Computed values

rev-vdW-DF2 run on monoclinic ordered W0.5Mo0.5Te2 in #8, under biaxial strain of +1% in the (100) plane finished: largest W–ligand distance in the first coordination shell = 2.750 Å, out-of-plane strain ε_⊥ for the (100) orientation = -0.741 %